DFT results

Compound  Case  Method  Remark  Result
O vacancy with added 2 F near the interface of SiO2 on Si(001) (model 2)  depth in Si = 0.8 Å, relative to interface 1  r2SCAN  one site in one model; not checked against measurements  passivation reaction energy (negative if exothermic) exchanging atoms with F2 molecules (Fermi level at mid-gap of Si) -7.53 eV; passivation reaction energy (negative if exothermic) from 2 HF, releasing H2 (Fermi level at mid-gap of Si) -1.90 eV
an N dangling bond (backed by two Si and one Ga) with added F near the interface of Si3N4 on the polar faces of Al0.25Ga0.75N  1.1 Å into the amorphous Si3N4 from interface 1, the metal face, (0001), of Al0.25Ga0.75N against Si3N4  HSE06  one site in one model; the site was built around H, so may be tight; a lower structure may be missing; the passivant doesn't stay bonded at the defect; the defect moves or rebonds away from this site; not checked against measurements  passivation reaction energy (negative if exothermic) exchanging atoms with F2 molecules (Fermi level at mid-gap of Al0.25Ga0.75N) -0.37 eV; passivation reaction energy (negative if exothermic) from HF, releasing 1/2 H2 (Fermi level at mid-gap of Al0.25Ga0.75N) 2.54 eV
V_O–2F complex near the interface of m-HfO2(001) on a-SiO2  z = 2.0 Å into amorphous SiO2, with z = 0 at interface 1  HISS  one site in one model; not checked against measurements  passivation reaction energy (negative if exothermic) exchanging atoms with F2 molecules (Fermi level at mid-gap of monoclinic HfO2) -7.69 eV; passivation reaction energy (negative if exothermic) from 2 HF, releasing H2 (Fermi level at mid-gap of monoclinic HfO2) -1.61 eV
an O vacancy with added F near the interface of amorphous SiO2 on monolayer MoS2  1.8 Å into the amorphous SiO2 from interface 1  HSE06+D3(BJ)  one site in one model; includes a wider rearrangement of the stack; not checked against measurements  passivation reaction energy (negative if exothermic) exchanging atoms with F2 molecules (Fermi level at mid-gap of monolayer MoS2) -4.66 eV; passivation reaction energy (negative if exothermic) from HF, releasing 1/2 H2 (Fermi level at mid-gap of monolayer MoS2) -1.76 eV
near-interfacial V_O defect with one F atom added, a-La2O3 on a-SiO2  z = 0.5 Å into amorphous La2O3, with z = 0 at interface 1  HSE06  one site in one model; not checked against measurements  passivation reaction energy (negative if exothermic) exchanging atoms with F2 molecules (Fermi level at mid-gap of amorphous La2O3) -5.72 eV; passivation reaction energy (negative if exothermic) from HF, releasing 1/2 H2 (Fermi level at mid-gap of amorphous La2O3) -2.81 eV
oxygen vacancy with F added, close to the interface between Al2O3 and As-terminated In0.5Ga0.5As(001)  a-Al2O3, 1.8 Å from interface 1 = upper As-terminated In0.5Ga0.5As(001) surface in contact with Al2O3  HISS  one site in one model; not checked against measurements  passivation reaction energy (negative if exothermic) exchanging atoms with F2 molecules (Fermi level at mid-gap of In0.5Ga0.5As) -5.53 eV; passivation reaction energy (negative if exothermic) from HF, releasing 1/2 H2 (Fermi level at mid-gap of In0.5Ga0.5As) -2.49 eV
O vacancy with added 2 F near the interface of SiO2 on Si0.75Ge0.25(001) strained to Si  z = 1.8 Å into amorphous SiO2, with z = 0 at interface 1  HSE06  one site in one model; its depth differs with its charge; not checked against measurements  passivation reaction energy (negative if exothermic) exchanging atoms with F2 molecules (Fermi level at mid-gap of Si0.75Ge0.25) -8.82 eV; passivation reaction energy (negative if exothermic) from 2 HF, releasing H2 (Fermi level at mid-gap of Si0.75Ge0.25) -3.01 eV
N substituting for O, with F added, near the a-HfO2/a-In2O3 interface  z = 5.5 Å into amorphous In2O3, with z = 0 at interface 1  HISS  one site in one model; includes a wider rearrangement of the stack; an unsure charge correction; its depth differs with its charge; not checked against measurements  passivation reaction energy (negative if exothermic) exchanging atoms with F2 molecules (Fermi level at mid-gap of amorphous In2O3) -2.63 eV; passivation reaction energy (negative if exothermic) from HF, releasing 1/2 H2 (Fermi level at mid-gap of amorphous In2O3) 0.41 eV
a Si dangling bond (backed by three Si) with added F near the interface of HfO2/SiO2 on Si(001) (model 2)  0.8 Å into the Si from interface 1, the upper (001) face of Si against SiO2  HSE06  one site in one model; the site was built around H, so may be tight; a lower structure may be missing; not checked against measurements  passivation reaction energy (negative if exothermic) exchanging atoms with F2 molecules (Fermi level at mid-gap of Si) -4.92 eV; passivation reaction energy (negative if exothermic) from HF, releasing 1/2 H2 (Fermi level at mid-gap of Si) -2.01 eV
O vacancy with added 2 F near the interface of SiO2 on Si0.5Ge0.5(001) strained to Si  located in Si0.5Ge0.5, interface 1 at a distance of 0.3 Å  r2SCAN  one site in one model; not checked against measurements  passivation reaction energy (negative if exothermic) exchanging atoms with F2 molecules (Fermi level at mid-gap of Si0.5Ge0.5) -8.29 eV; passivation reaction energy (negative if exothermic) from 2 HF, releasing H2 (Fermi level at mid-gap of Si0.5Ge0.5) -2.65 eV
a Si dangling bond (backed by two C and one N) with added F near the interface of nitrided SiO2 on 4H-SiC(11-20)  0.7 Å into the 4H-SiC from interface 1  r2SCAN  one site in one model; the site was built around H, so may be tight; a lower structure may be missing; not checked against measurements  passivation reaction energy (negative if exothermic) exchanging atoms with F2 molecules (Fermi level at mid-gap of 4H-SiC) -5.89 eV; passivation reaction energy (negative if exothermic) from HF, releasing 1/2 H2 (Fermi level at mid-gap of 4H-SiC) -3.07 eV